Computed values

| Crystal | System | Functional | WBI of the Sc–N bond to the leaving group | IAO partial charge of the central Sc [e] | Partial charge on the leaving nitrogen from intrinsic atomic orbital analysis [e] | WBI of the forming Sc–O bond |
|---|---|---|---|---|---|---|
| ScN model cluster ScF$_{2}$(H$_{2}$O)-NHSc(OH)$_{2}$(H$_{2}$O) at the first transition state of its scandium–nitrogen bond cleavage by H$_{3}$PO$_{4}$ in aqueous medium | 3 further explicit waters, etchant at 1 mol/L, a path on which the metal first binds the new group; at this point: Sc-O forms | ωB97M-V/SMD//B3LYP-D4 | 0.50 | 1.49 | -1.00 | 0.07 |